Computed values

| formula | symmetry | system | functional | remark | result |
|---|---|---|---|---|---|
| Li$_2$SnN$_2$ | #164 | neutral V$_{\mathrm{Sn}}$ defect, 45 atoms per supercell | LDA | doubtful: the moment doesn't fit the electron count, so bands are partly filled on this k-mesh | total spin moment m$_s$ of the cell 3.44 Bohr magnetons; maximum local spin moment 0.332 Bohr magnetons |
| GeSi4 | C2/m | neutral Si vacancy (site 2 of 4), 30-atom cell | r²SCAN | doubtful: the moment doesn't fit the electron count, so bands are partly filled on this k-mesh | total spin moment m$_s$ of the cell 0.676 Bohr magnetons; maximum local spin moment 0.146 Bohr magnetons |
| cuprite (Cu$_2$O) | - | neutral H$_{\mathrm{i}}$ defect, 24 atoms per supercell | PBE | doubtful | total spin moment m$_s$ of the cell 0.969 Bohr magnetons |
| HfSnS$_4$ | #156 | Cl$_{\mathrm{S}}$ defect (site 1 of 4), on 1 of 16 sublattice sites | PBE | doubtful | total spin moment m$_s$ of the cell 0.330 Bohr magnetons; maximum local spin moment 0.097 Bohr magnetons |
| MgCdIn$_4$S$_8$ | #216 | Zn$_{\mathrm{In}}$ defect, 12.5% Zn doping | PBE | - | total spin moment m$_s$ of the cell 0.994 Bohr magnetons; maximum local spin moment 0.091 Bohr magnetons |
| CuAu-ordered AlGaN$_2$ | #115 | neutral V$_{\mathrm{N}}$ defect, 32 atoms per supercell | r²SCAN | - | total spin moment m$_s$ of the cell 1 Bohr magnetons; maximum local spin moment 0.068 Bohr magnetons |
| K$_2$TiF$_6$ | #164 | neutral F$_{\mathrm{i}}$ defect, 27 atoms per supercell | PBE | - | total spin moment m$_s$ of the cell 1 Bohr magnetons; maximum local spin moment 0.376 Bohr magnetons |
| HfSnO$_4$ | #65 | neutral V$_{\mathrm{Sn}}$ defect, 24-atom supercell at +1.6% (100) epitaxial strain, {110} in tetragonal indexing | SCAN | - | total spin moment m$_s$ of the cell 4 Bohr magnetons; maximum local spin moment 0.700 Bohr magnetons |
| In5P2AsSb2 | Cm | neutral In vacancy (next to 1 P and 3 Sb), 30-atom cell | LDA | doubtful | total spin moment m$_s$ of the cell 0.459 Bohr magnetons; maximum local spin moment 0.080 Bohr magnetons |
| Co2NiAl3 | P-3m1 | neutral Co vacancy, 36-atom cell | r2SCAN+rVV10 | doubtful | total spin moment m$_s$ of the cell 7.999 Bohr magnetons |
| baddeleyite-type HfO$_2$ | - | F$_{\mathrm{O}}$ defect (4-fold site), 12.5% F doping | TPSS | - | total spin moment m$_s$ of the cell 1 Bohr magnetons; maximum local spin moment 0.212 Bohr magnetons |
| tetragonal ordered In0.25Ga0.25Al0.5N | No. 111 | neutral In vacancy, 32-atom supercell | PBEsol | - | total spin moment m$_s$ of the cell 3.001 Bohr magnetons; maximum local spin moment 0.432 Bohr magnetons |
| rhombohedral ordered In0.5Ga0.5AlO3 | No. 146 | substitutional Zn impurity at the Ga site, 1 out of 4 | PBE | - | total spin moment m$_s$ of the cell 0.999 Bohr magnetons; maximum local spin moment 0.083 Bohr magnetons |
| Li2Mo6P3Cl3 | Pm | neutral Cl-on-Mo antisite (site 2 of 6), 28-atom cell | PBE+D3(BJ) | doubtful | total spin moment m$_s$ of the cell 0.100 Bohr magnetons; maximum local spin moment 0.013 Bohr magnetons |
| BN | #187 | neutral V$_{\mathrm{N}}$ defect (site 1 of 2), 36 atoms per supercell | LDA | - | total spin moment m$_s$ of the cell 0.906 Bohr magnetons; maximum local spin moment 0.229 Bohr magnetons |
| GeSi$_3$ | #156 | neutral V$_{\mathrm{Si}}$ defect (site 6 of 12), 48 atoms per supercell | PBEsol | doubtful | total spin moment m$_s$ of the cell 0.369 Bohr magnetons; maximum local spin moment 0.025 Bohr magnetons |
| scheelite-type CaZnF$_4$ | - | neutral V$_{\mathrm{Ca}}$ defect, 24 atoms per supercell | LDA | - | total spin moment m$_s$ of the cell 2 Bohr magnetons; maximum local spin moment 0.177 Bohr magnetons |
| cubic K$_3$Sb | - | neutral V$_{\mathrm{K}}$ defect (next to 4 K and 4 Sb), 32 atoms per supercell | PBEsol | - | total spin moment m$_s$ of the cell 1 Bohr magnetons; maximum local spin moment 0.059 Bohr magnetons |
| In$_2$SeS | - | neutral V$_{\mathrm{In}}$ defect (next to 1 In and 3 S) in a sheet, 36 atoms per supercell | PBE | - | total spin moment m$_s$ of the cell 1 Bohr magnetons; maximum local spin moment 0.109 Bohr magnetons |
| MgZnO2 | C2/m | neutral Zn vacancy, 48-atom cell | PBEsol | doubtful: the moment doesn't fit the electron count, so bands are partly filled on this k-mesh | total spin moment m$_s$ of the cell 0.864 Bohr magnetons; maximum local spin moment 0.080 Bohr magnetons |
| Zn$_2$SSe | #156 | Al$_{\mathrm{Zn}}$ defect (next to 1 S and 3 Se), on 1 of 18 sublattice sites | BLYP | doubtful | total spin moment m$_s$ of the cell 0.000 Bohr magnetons; maximum local spin moment 0.000 Bohr magnetons |
| Ga2AlN3 | Cmc21 | neutral N vacancy (site 2 of 3), 24-atom cell | r2SCAN+rVV10 | doubtful | total spin moment m$_s$ of the cell 0.311 Bohr magnetons; maximum local spin moment 0.067 Bohr magnetons |
| YSc2InN4 | I4/mmm | Pb substituting for Sc, 1 in 8 | r²SCAN | doubtful: the moment doesn't fit the electron count, so bands are partly filled on this k-mesh | total spin moment m$_s$ of the cell 0.863 Bohr magnetons; maximum local spin moment 0.134 Bohr magnetons |
| Mg$_2$HfSiAs$_4$ | #82 | In$_{\mathrm{Si}}$ defect, on 1 of 4 sublattice sites | PBEsol | doubtful | total spin moment m$_s$ of the cell 0.326 Bohr magnetons; maximum local spin moment 0.028 Bohr magnetons |